Computed values

According to DFT (LDA), Co2PdNi2 [R-3m] (+2% biaxial strain in the (0001) plane) has a magnetic moment of 1.0 μB per atom. According to DFT-HSE06, FeLi₂O₂ [Immm] has a magnetic moment of 0.4 μB per atom.